DFT results

[scalar-relativistic PBE0] carbon–potassium neutral-atom pair in isolation, lowest electronic state found, head-on collision, by centre-of-mass energy (remark: not checked against measurements): distance of closest approach r_0 at E = 1000 eV = 0.3173 Å, distance of closest approach r_0 at E = 3000 eV = 0.1882 Å
[scalar-relativistic r2SCAN] yttrium–tellurium neutral-atom pair in isolation, lowest electronic state found, head-on collision, by centre-of-mass energy (remark: not checked against measurements): distance of closest approach r_0 at E = 1000 eV = 0.702 Å, distance of closest approach r_0 at E = 3000 eV = 0.4955 Å
[scalar-relativistic ωB97M-V] xenon–lanthanum neutral-atom pair in isolation, lowest electronic state found, head-on collision, by centre-of-mass energy (remark: not checked against measurements): distance of closest approach r_0 at E = 1 eV = 2.721 Å, distance of closest approach r_0 at E = 3 eV = 2.430 Å, distance of closest approach r_0 at E = 10 eV = 2.076 Å, distance of closest approach r_0 at E = 30 eV = 1.743 Å, distance of closest approach r_0 at E = 100 eV = 1.370 Å, distance of closest approach r_0 at E = 300 eV = 1.039 Å
[scalar-relativistic r2SCAN] germanium–tungsten neutral-atom pair in isolation, lowest electronic state found, head-on collision, by centre-of-mass energy (remark: not checked against measurements; lacks spin-orbit coupling, which matters here): distance of closest approach r_0 at E = 1 eV = 1.839 Å, distance of closest approach r_0 at E = 3 eV = 1.756 Å, distance of closest approach r_0 at E = 10 eV = 1.596 Å, distance of closest approach r_0 at E = 30 eV = 1.388 Å, distance of closest approach r_0 at E = 100 eV = 1.125 Å
[scalar-relativistic PBE0] an isolated pair of neutral Tl atoms, lowest electronic state found, head-on collision, by centre-of-mass energy (remark: not checked against measurements; lacks spin-orbit coupling, which matters here): distance of closest approach r_0 at E = 1 eV = 2.243 Å, distance of closest approach r_0 at E = 3 eV = 2.095 Å, distance of closest approach r_0 at E = 10 eV = 1.864 Å, distance of closest approach r_0 at E = 30 eV = 1.617 Å, distance of closest approach r_0 at E = 100 eV = 1.336 Å
[scalar-relativistic PBE0] helium–magnesium neutral-atom pair in isolation, lowest electronic state found, head-on collision, by centre-of-mass energy (remark: not checked against measurements): distance of closest approach r_0 at E = 1 eV = 1.814 Å, distance of closest approach r_0 at E = 3 eV = 1.360 Å, distance of closest approach r_0 at E = 10 eV = 1.022 Å, distance of closest approach r_0 at E = 30 eV = 0.767 Å, distance of closest approach r_0 at E = 100 eV = 0.4959 Å, distance of closest approach r_0 at E = 300 eV = 0.2863 Å
[scalar-relativistic LDA] fluorine–strontium neutral-atom pair in isolation, lowest electronic state found, head-on collision, by centre-of-mass energy (remark: not checked against measurements): distance of closest approach r_0 at E = 1000 eV = 0.4427 Å, distance of closest approach r_0 at E = 3000 eV = 0.2891 Å
[scalar-relativistic LDA] argon–titanium neutral-atom pair in isolation, lowest electronic state found, head-on collision, by centre-of-mass energy (remark: not checked against measurements): distance of closest approach r_0 at E = 1000 eV = 0.4722 Å, distance of closest approach r_0 at E = 3000 eV = 0.3098 Å
[scalar-relativistic r2SCAN] an isolated pair of neutral Sr and Pd atoms, lowest electronic state found, head-on collision, by centre-of-mass energy (remark: not checked against measurements): distance of closest approach r_0 at E = 1000 eV = 0.671 Å, distance of closest approach r_0 at E = 3000 eV = 0.4747 Å
[scalar-relativistic r2SCAN] carbon–nickel neutral-atom pair in isolation, lowest electronic state found, head-on collision, by centre-of-mass energy (remark: not checked against measurements): distance of closest approach r_0 at E = 1000 eV = 0.342 Å, distance of closest approach r_0 at E = 3000 eV = 0.2119 Å
[scalar-relativistic CCSD(T)] gallium–krypton neutral-atom pair in isolation, lowest electronic state found, head-on collision, by centre-of-mass energy (remark: not checked against measurements): distance of closest approach r_0 at E = 1 eV = 2.387 Å, distance of closest approach r_0 at E = 3 eV = 2.044 Å, distance of closest approach r_0 at E = 10 eV = 1.682 Å, distance of closest approach r_0 at E = 30 eV = 1.377 Å, distance of closest approach r_0 at E = 100 eV = 1.063 Å, distance of closest approach r_0 at E = 300 eV = 0.818 Å
[scalar-relativistic ωB97M-V] vanadium–lutetium neutral-atom pair in isolation, lowest electronic state found, head-on collision, by centre-of-mass energy (remark: not checked against measurements): distance of closest approach r_0 at E = 1000 eV = 0.616 Å, distance of closest approach r_0 at E = 3000 eV = 0.4431 Å
[scalar-relativistic ωB97M-V] oxygen–copper neutral-atom pair in isolation, lowest electronic state found, head-on collision, by centre-of-mass energy (remark: not checked against measurements): distance of closest approach r_0 at E = 1 eV = 1.320 Å, distance of closest approach r_0 at E = 3 eV = 1.262 Å, distance of closest approach r_0 at E = 10 eV = 1.140 Å, distance of closest approach r_0 at E = 30 eV = 0.973 Å, distance of closest approach r_0 at E = 100 eV = 0.751 Å, distance of closest approach r_0 at E = 300 eV = 0.559 Å
[scalar-relativistic MP2] neon–rhodium neutral-atom pair in isolation, lowest electronic state found, head-on collision, by centre-of-mass energy (remark: not checked against measurements): distance of closest approach r_0 at E = 10 eV = 1.427 Å, distance of closest approach r_0 at E = 30 eV = 1.188 Å, distance of closest approach r_0 at E = 300 eV = 0.689 Å, distance of closest approach r_0 at E = 1000 eV = 0.4816 Å, distance of closest approach r_0 at E = 3000 eV = 0.3154 Å
[scalar-relativistic PBE0] oxygen–lead neutral-atom pair in isolation, lowest electronic state found, head-on collision, by centre-of-mass energy (remark: not checked against measurements; lacks spin-orbit coupling, which matters here): distance of closest approach r_0 at E = 1 eV = 1.496 Å, distance of closest approach r_0 at E = 3 eV = 1.452 Å, distance of closest approach r_0 at E = 10 eV = 1.346 Å, distance of closest approach r_0 at E = 30 eV = 1.186 Å, distance of closest approach r_0 at E = 100 eV = 0.949 Å
[scalar-relativistic PBE0] magnesium–cobalt neutral-atom pair in isolation, lowest electronic state found, head-on collision, by centre-of-mass energy (remark: not checked against measurements): distance of closest approach r_0 at E = 1 eV = 1.909 Å, distance of closest approach r_0 at E = 3 eV = 1.705 Å, distance of closest approach r_0 at E = 10 eV = 1.398 Å, distance of closest approach r_0 at E = 30 eV = 1.123 Å, distance of closest approach r_0 at E = 100 eV = 0.869 Å, distance of closest approach r_0 at E = 300 eV = 0.642 Å
[scalar-relativistic MP2] molybdenum–barium neutral-atom pair in isolation, lowest electronic state found, head-on collision, by centre-of-mass energy (remark: not checked against measurements; less sure, as one determinant describes the pair poorly): distance of closest approach r_0 at E = 1 eV = 2.115 Å, distance of closest approach r_0 at E = 3 eV = 1.922 Å
[scalar-relativistic CCSD(T)] gallium–cesium neutral-atom pair in isolation, lowest electronic state found, head-on collision, by centre-of-mass energy (remark: not checked against measurements): distance of closest approach r_0 at E = 1 eV = 2.423 Å, distance of closest approach r_0 at E = 3 eV = 2.164 Å, distance of closest approach r_0 at E = 10 eV = 1.816 Å, distance of closest approach r_0 at E = 30 eV = 1.494 Å, distance of closest approach r_0 at E = 100 eV = 1.161 Å, distance of closest approach r_0 at E = 300 eV = 0.903 Å
[scalar-relativistic PBE0] vanadium–xenon neutral-atom pair in isolation, lowest electronic state found, head-on collision, by centre-of-mass energy (remark: not checked against measurements): distance of closest approach r_0 at E = 1 eV = 2.336 Å, distance of closest approach r_0 at E = 3 eV = 2.076 Å, distance of closest approach r_0 at E = 10 eV = 1.767 Å, distance of closest approach r_0 at E = 30 eV = 1.470 Å, distance of closest approach r_0 at E = 100 eV = 1.149 Å, distance of closest approach r_0 at E = 300 eV = 0.876 Å
[scalar-relativistic MP2] cobalt–rhodium neutral-atom pair in isolation, lowest electronic state found, head-on collision, by centre-of-mass energy (remark: not checked against measurements): distance of closest approach r_0 at E = 100 eV = 1.014 Å, distance of closest approach r_0 at E = 300 eV = 0.806 Å, distance of closest approach r_0 at E = 1000 eV = 0.603 Å, distance of closest approach r_0 at E = 3000 eV = 0.4281 Å
[scalar-relativistic PBE0] titanium–gold neutral-atom pair in isolation, lowest electronic state found, head-on collision, by centre-of-mass energy (remark: not checked against measurements): distance of closest approach r_0 at E = 1 eV = 1.870 Å, distance of closest approach r_0 at E = 3 eV = 1.774 Å, distance of closest approach r_0 at E = 10 eV = 1.583 Å, distance of closest approach r_0 at E = 30 eV = 1.358 Å, distance of closest approach r_0 at E = 100 eV = 1.094 Å, distance of closest approach r_0 at E = 300 eV = 0.864 Å
[scalar-relativistic MP2] cadmium–iridium neutral-atom pair in isolation, lowest electronic state found, head-on collision, by centre-of-mass energy (remark: not checked against measurements; lacks spin-orbit coupling, which matters here): distance of closest approach r_0 at E = 1 eV = 2.089 Å, distance of closest approach r_0 at E = 3 eV = 1.942 Å, distance of closest approach r_0 at E = 10 eV = 1.748 Å, distance of closest approach r_0 at E = 30 eV = 1.515 Å, distance of closest approach r_0 at E = 100 eV = 1.239 Å
[scalar-relativistic r2SCAN] cobalt–indium neutral-atom pair in isolation, lowest electronic state found, head-on collision, by centre-of-mass energy (remark: not checked against measurements): distance of closest approach r_0 at E = 300 eV = 0.845 Å, distance of closest approach r_0 at E = 1000 eV = 0.613 Å, distance of closest approach r_0 at E = 3000 eV = 0.4407 Å
[scalar-relativistic LDA] titanium–cadmium neutral-atom pair in isolation, lowest electronic state found, head-on collision, by centre-of-mass energy (remark: not checked against measurements): distance of closest approach r_0 at E = 1 eV = 2.069 Å, distance of closest approach r_0 at E = 3 eV = 1.899 Å, distance of closest approach r_0 at E = 10 eV = 1.638 Å, distance of closest approach r_0 at E = 30 eV = 1.367 Å, distance of closest approach r_0 at E = 100 eV = 1.071 Å, distance of closest approach r_0 at E = 300 eV = 0.824 Å
[scalar-relativistic CCSD(T)] isolated neutral Nb–Nb diatomic system, lowest electronic state found, head-on collision, by centre-of-mass energy (remark: not checked against measurements): distance of closest approach r_0 at E = 1000 eV = 0.661 Å
[scalar-relativistic ωB97M-V] cobalt–nickel neutral-atom pair in isolation, lowest electronic state found, head-on collision, by centre-of-mass energy (remark: not checked against measurements): distance of closest approach r_0 at E = 1000 eV = 0.524 Å, distance of closest approach r_0 at E = 3000 eV = 0.3734 Å
[scalar-relativistic ωB97M-V] potassium–manganese neutral-atom pair in isolation, lowest electronic state found, head-on collision, by centre-of-mass energy (remark: not checked against measurements): distance of closest approach r_0 at E = 1 eV = 2.546 Å, distance of closest approach r_0 at E = 3 eV = 1.968 Å, distance of closest approach r_0 at E = 10 eV = 1.527 Å, distance of closest approach r_0 at E = 30 eV = 1.222 Å, distance of closest approach r_0 at E = 100 eV = 0.922 Å, distance of closest approach r_0 at E = 300 eV = 0.697 Å
[scalar-relativistic CCSD(T)] beryllium–neon neutral-atom pair in isolation, lowest electronic state found, head-on collision, by centre-of-mass energy (remark: not checked against measurements): distance of closest approach r_0 at E = 1 eV = 1.790 Å, distance of closest approach r_0 at E = 3 eV = 1.280 Å, distance of closest approach r_0 at E = 10 eV = 0.987 Å, distance of closest approach r_0 at E = 30 eV = 0.778 Å, distance of closest approach r_0 at E = 100 eV = 0.566 Å, distance of closest approach r_0 at E = 300 eV = 0.3635 Å
[scalar-relativistic MP2] vanadium–niobium neutral-atom pair in isolation, lowest electronic state found, head-on collision, by centre-of-mass energy (remark: not checked against measurements): distance of closest approach r_0 at E = 100 eV = 0.991 Å, distance of closest approach r_0 at E = 1000 eV = 0.580 Å, distance of closest approach r_0 at E = 3000 eV = 0.4005 Å
[scalar-relativistic Hartree-Fock] sulfur–arsenic neutral-atom pair in isolation, lowest electronic state found, head-on collision, by centre-of-mass energy (remark: not checked against measurements): distance of closest approach r_0 at E = 1000 eV = 0.510 Å, distance of closest approach r_0 at E = 3000 eV = 0.3357 Å
[scalar-relativistic PBE0] hydrogen–nitrogen neutral-atom pair in isolation, lowest electronic state found, head-on collision, by centre-of-mass energy (remark: not checked against measurements): distance of closest approach r_0 at E = 1 eV = 0.706 Å, distance of closest approach r_0 at E = 3 eV = 0.664 Å, distance of closest approach r_0 at E = 10 eV = 0.573 Å, distance of closest approach r_0 at E = 30 eV = 0.4489 Å, distance of closest approach r_0 at E = 100 eV = 0.293 Å, distance of closest approach r_0 at E = 300 eV = 0.1625 Å
[scalar-relativistic CCSD(T)] sulfur–tungsten neutral-atom pair in isolation, lowest electronic state found, head-on collision, by centre-of-mass energy (remark: not checked against measurements; lacks spin-orbit coupling, which matters here; less sure, as one determinant describes the pair poorly): distance of closest approach r_0 at E = 1 eV = 1.639 Å